DFT results

According to rev-vdW-DF2, NbBr₅/Si-terminated NbSi₂(10-12) with an Cl precoverage of 7.8 nm⁻² (supercell area of 1.53 nm²) (remark: this method missed its lab check on clean surfaces; the surface itself rearranges; an adsorbed state may be short-lived; it may split as it lands; the layer has a lower arrangement that the search missed; it binds differently on the clean surface) has an adsorption energy relative to that on the clean surface (positive = destabilized) of 2.40 eV. At the RPBE//rev-vdW-DF2 level, SiH2I2 adsorbed on Co/Si-terminated CoSi(100) precovered with 3.4 CO per nm² (1.17 nm² cell) (remark: the same calculation in rev-vdW-DF2 missed its lab check on clean surfaces; an adsorbed state may be short-lived; an adsorbate has partly split; it may split as it lands) shows an adsorption energy relative to that on the clean surface (positive = destabilized) of 0.12 eV. At the r2SCAN+rVV10//rev-vdW-DF2 level, HBr adsorbed on Si-terminated Mo3Si(110) precovered with 7.4 Br per nm² (1.35 nm² cell) (remark: the same calculation in rev-vdW-DF2 missed its lab check on clean surfaces; an adsorbed state may be short-lived; it binds differently on the clean surface) shows an adsorption energy relative to that on the clean surface (positive = destabilized) of 0.11 eV. At the optB88-vdW//rev-vdW-DF2 level, HI on Ir(111) + 2.5 Me-amd/nm² precoverage (1.61 nm² cell, Me-amd: N,N'-dimethylacetamidinate) (remark: the same calculation in rev-vdW-DF2 missed its lab check on clean surfaces; an adsorbed state may be short-lived; the clean surface's cell may differ in width; it binds differently on the clean surface) shows an adsorption energy relative to that on the clean surface (positive = destabilized) of -0.02 eV. According to rev-vdW-DF2, the COOH adsorbate on Rh(211) precovered with acetylacetonate (acac) at an areal density of 1.7 nm⁻² (1.78 nm² cell, acac: acetylacetonate) (remark: this method missed its lab check on clean surfaces; the clean surface's cell may differ in width) has an adsorption energy relative to that on the clean surface (positive = destabilized) of -0.32 eV. At the RPBE//rev-vdW-DF2 level, SiH₃SiH₂ on δ-Ni₂Si(100) in the b < a < c setting, Ni-terminated, precovered with Cl (5.7 nm⁻²) (supercell area of 1.05 nm²) (remark: the same calculation in rev-vdW-DF2 missed its lab check on clean surfaces; the layer rearranges into a higher form than its reference, and a lower one may exist; an adsorbate has partly split; a bond is so stretched that an adsorbate may be little more than its pieces) shows an adsorption energy relative to that on the clean surface (positive = destabilized) of 1.68 eV. At the r2SCAN+rVV10//rev-vdW-DF2 level, AlH(CH₃)₂* on Al-terminated θ-CuAl₂(001) with 6.8 I* per nm² already present (supercell area of 1.46 nm²) (remark: the same calculation in rev-vdW-DF2 missed its lab check on clean surfaces; the surface itself rearranges; an adsorbed state may be short-lived; it binds differently on the clean surface) shows an adsorption energy relative to that on the clean surface (positive = destabilized) of 0.55 eV. According to rev-vdW-DF2, the NH₃ adsorbate on Mo(110) precovered with acetylacetonate (acac) at an areal density of 1.7 nm⁻² (1.75 nm² cell, acac: acetylacetonate) (remark: this method missed its lab check on clean surfaces; the search may have missed a lower arrangement of the layer; the clean surface's cell may differ in width) has an adsorption energy relative to that on the clean surface (positive = destabilized) of 0.13 eV. According to r2SCAN+rVV10//rev-vdW-DF2, adsorbed HCO on Ru(0001) bearing 0.6 preadsorbed 4-isopropyltoluene (p-cymene) molecules per nm² (1.59 nm² cell, cymene: p-cymene) (remark: the same calculation in rev-vdW-DF2 missed its lab check on clean surfaces; an adsorbed state may be short-lived; the clean surface's cell may differ in width) has an adsorption energy relative to that on the clean surface (positive = destabilized) of 0.06 eV. At the r2SCAN+rVV10//rev-vdW-DF2 level, WOCl₄ on Si-terminated tetragonal WSi₂(112) in the presence of preadsorbed oxygen (12.1 × 10¹⁴ atoms/cm²) (supercell area of 1.24 nm²) (remark: the same calculation in rev-vdW-DF2 missed its lab check on clean surfaces; the surface itself rearranges; it may split as it lands; an adsorbed state may be short-lived; may include a further rebuilding of the surface; the clean surface was searched harder than the layer; it binds differently on the clean surface) shows an adsorption energy relative to that on the clean surface (positive = destabilized) of 0.85 eV. At the RPBE//rev-vdW-DF2 level, TiI4 adsorbed on Si-terminated C54-TiSi2(111) precovered with 5.9 I per nm² (1.36 nm² cell) (remark: the same calculation in rev-vdW-DF2 missed its lab check on clean surfaces; an adsorbed state may be short-lived; the layer has a lower arrangement that the search missed; it binds differently on the clean surface) shows an adsorption energy relative to that on the clean surface (positive = destabilized) of 0.43 eV. According to optB88-vdW//rev-vdW-DF2, TiCpCl3 adsorbed on Al-terminated γ-TiAl(110) precovered with 5.8 C2H5 per nm² (supercell area of 1.37 nm²) (remark: the same calculation in rev-vdW-DF2 missed its lab check on clean surfaces; the surface itself rearranges; may include a further rebuilding of the surface; it binds differently on the clean surface) has an adsorption energy relative to that on the clean surface (positive = destabilized) of 0.29 eV. According to RPBE//rev-vdW-DF2, SiH2I2 adsorbed on Si-terminated TaSi2(10-12) precovered with 6.5 I per nm² (1.53 nm² cell) (remark: the same calculation in rev-vdW-DF2 missed its lab check on clean surfaces; the surface itself rearranges; an adsorbed state may be short-lived; it may split as it lands; the search may have missed a lower arrangement of the layer; it binds differently on the clean surface) has an adsorption energy relative to that on the clean surface (positive = destabilized) of 0.11 eV. According to RPBE//rev-vdW-DF2, TaI₅ on CH₃-covered, Al-terminated Al₃Ta(110) (CH₃ coverage 7.2 nm⁻²) (supercell area of 1.4 nm²) (remark: the same calculation in rev-vdW-DF2 missed its lab check on clean surfaces; an adsorbed state may be short-lived; the layer has a lower arrangement that the search missed; it binds differently on the clean surface) has an adsorption energy relative to that on the clean surface (positive = destabilized) of 1.60 eV. At the RPBE//rev-vdW-DF2 level, Ni(dmap)2 adsorbed on Ni/Si-terminated NiSi(111) precovered with 2.6 Si per nm² (1.54 nm² cell, dmap: 1-dimethylamino-2-propoxide) (remark: the same calculation in rev-vdW-DF2 missed its lab check on clean surfaces; an adsorbed state may be short-lived; the clean surface was searched harder than the layer; it binds differently on the clean surface) shows an adsorption energy relative to that on the clean surface (positive = destabilized) of 2.42 eV. According to r2SCAN+rVV10//rev-vdW-DF2, Ni(CH2CHCH2)Cp adsorbed on Al/Ni-terminated NiAl(110) precovered with 22.4 Ni per nm² (supercell area of 0.94 nm²) (remark: the same calculation in rev-vdW-DF2 missed its lab check on clean surfaces; it binds differently on the clean surface) has an adsorption energy relative to that on the clean surface (positive = destabilized) of -2.60 eV.